First-principles data

When Sc₃AsSe₂ (Immm, #71) is calculated with r²SCAN, the phonon cut-off frequency ν_max is 265 cm^-1, the ⟨ωph⟩ is 170 cm^-1, the Debye temperature ΘD based on the mean phonon frequency ⟨ω⟩ is 327 K, the largest phonon DOS gap is 0 cm^-1, the ZPVE is 31.7 meV atom⁻¹ and the specific heat capacity at constant volume cV (T = 298 K) is 0.383 J/(g K).
When Zr₅Ge₄ (P4₁2₁2, #92) is calculated with r²SCAN, the phonon cut-off frequency ν_max is 280 cm^-1, the ⟨ωph⟩ is 173 cm^-1, the Debye temperature ΘD based on the mean phonon frequency ⟨ω⟩ is 333 K, the largest phonon DOS gap is 0 cm^-1, the ZPVE is 32.2 meV atom⁻¹ and the specific heat capacity at constant volume cV (T = 298 K) is 0.282 J/(g K).
We ran r²SCAN on MoN (P63/mmc) and found that its phonon cut-off frequency ν_max is 615 cm^-1, its ⟨ωph⟩ is 367 cm^-1, its Debye temperature ΘD based on the mean phonon frequency ⟨ω⟩ is 704 K, its largest phonon DOS gap is 108 cm^-1, its ZPVE is 68.2 meV atom⁻¹ and its specific heat capacity at constant volume cV (T = 298 K) is 0.344 J/(g K).
When Y₃MnAu₅ (R-3, #148) is calculated with r²SCAN, the phonon cut-off frequency ν_max is 193 cm^-1, the ⟨ωph⟩ is 99 cm^-1, the Debye temperature ΘD based on the mean phonon frequency ⟨ω⟩ is 191 K, the largest phonon DOS gap is 20 cm^-1, the ZPVE is 18.5 meV atom⁻¹ and the specific heat capacity at constant volume cV (T = 298 K) is 0.168 J/(g K).
We ran r2SCAN+rVV10 on Sr4SeS3 (P4/mmm) and found that its phonon cut-off frequency ν_max is 287 cm^-1, its highest long-wavelength LO phonon frequency ωLO is 287 cm^-1, its ⟨ωph⟩ is 151 cm^-1, its Debye temperature ΘD based on the mean phonon frequency ⟨ω⟩ is 290 K, its largest phonon DOS gap is 0 cm^-1 and its ZPVE is 28.1 meV atom⁻¹.
We ran r²SCAN on Ca(BF₄)₃ (P6₃/m, #176) (remark: may be too low, without LO-TO splitting) and found that its phonon cut-off frequency ν_max is 1025 cm^-1.
We ran r²SCAN on Li6Gd(BO3)3 (P21/c) and found that its phonon cut-off frequency ν_max is 1424 cm^-1, its highest long-wavelength LO phonon frequency ωLO is 1424 cm^-1, its ⟨ωph⟩ is 500 cm^-1, its Debye temperature ΘD based on the mean phonon frequency ⟨ω⟩ is 960 K, its largest phonon DOS gap is 229 cm^-1 and its ZPVE is 93.0 meV atom⁻¹.
When Ruddlesden-Popper Sr₃Fe₂O₆ (I4/mmm, #139) is calculated with r2SCAN+U, the phonon cut-off frequency ν_max is 689 cm^-1, the highest long-wavelength LO phonon frequency ωLO is 682 cm^-1, the ⟨ωph⟩ is 289 cm^-1, the Debye temperature ΘD based on the mean phonon frequency ⟨ω⟩ is 554 K, the largest phonon DOS gap is 0 cm^-1 and the ZPVE is 53.7 meV atom⁻¹.
We ran r²SCAN on monoclinic Y₂MoO₆ and found that its phonon cut-off frequency ν_max is 886 cm^-1, its highest long-wavelength LO phonon frequency ωLO is 880 cm^-1, its ⟨ωph⟩ is 363 cm^-1, its Debye temperature ΘD based on the mean phonon frequency ⟨ω⟩ is 695 K, its largest phonon DOS gap is 78 cm^-1 and its ZPVE is 67.4 meV atom⁻¹.
When CaFe₂O₄ (Cmcm, #63) is calculated with r2SCAN+U, the phonon cut-off frequency ν_max is 694 cm^-1, the highest long-wavelength LO phonon frequency ωLO is 683 cm^-1, the ⟨ωph⟩ is 337 cm^-1, the Debye temperature ΘD based on the mean phonon frequency ⟨ω⟩ is 646 K, the largest phonon DOS gap is 0 cm^-1 and the ZPVE is 62.7 meV atom⁻¹.
When Ba₂TiSe₄ (P2₁/m, #11) is calculated with r2SCAN+rVV10, the phonon cut-off frequency ν_max is 383 cm^-1, the highest long-wavelength LO phonon frequency ωLO is 383 cm^-1, the ⟨ωph⟩ is 134 cm^-1, the Debye temperature ΘD based on the mean phonon frequency ⟨ω⟩ is 258 K, the largest phonon DOS gap is 113 cm^-1 and the ZPVE is 25.0 meV atom⁻¹.
When K₄HgP₂ (R-3m, #166) is calculated with r2SCAN+rVV10, the phonon cut-off frequency ν_max is 365 cm^-1, the highest long-wavelength LO phonon frequency ωLO is 365 cm^-1, the ⟨ωph⟩ is 125 cm^-1, the Debye temperature ΘD based on the mean phonon frequency ⟨ω⟩ is 240 K, the largest phonon DOS gap is 124 cm^-1 and the ZPVE is 23.3 meV atom⁻¹.
We ran r2SCAN+rVV10 on Ba₄ZrSe₆ (R-3c, #167) and found that its phonon cut-off frequency ν_max is 224 cm^-1, its highest long-wavelength LO phonon frequency ωLO is 224 cm^-1, its ⟨ωph⟩ is 112 cm^-1, its Debye temperature ΘD based on the mean phonon frequency ⟨ω⟩ is 216 K, its largest phonon DOS gap is 0 cm^-1 and its ZPVE is 20.9 meV atom⁻¹.
We ran r2SCAN+U on KNiTc₂O₈ (C2/m, #12) (remark: has imaginary modes; may be too low, without LO-TO splitting) and found that its phonon cut-off frequency ν_max is 938 cm^-1.
We ran r2SCAN+U on PbFeP₂O₇ (P2₁/c, #14) and found that its phonon cut-off frequency ν_max is 1176 cm^-1, its highest long-wavelength LO phonon frequency ωLO is 1172 cm^-1, its ⟨ωph⟩ is 459 cm^-1, its Debye temperature ΘD based on the mean phonon frequency ⟨ω⟩ is 881 K, its largest phonon DOS gap is 165 cm^-1 and its ZPVE is 85.4 meV atom⁻¹.
We ran r2SCAN+U on BaCo₂Si₂O₇ (C2/c, #15) and found that its phonon cut-off frequency ν_max is 1033 cm^-1, its highest long-wavelength LO phonon frequency ωLO is 1029 cm^-1, its ⟨ωph⟩ is 419 cm^-1, its Debye temperature ΘD based on the mean phonon frequency ⟨ω⟩ is 804 K, its largest phonon DOS gap is 136 cm^-1 and its ZPVE is 78.0 meV atom⁻¹.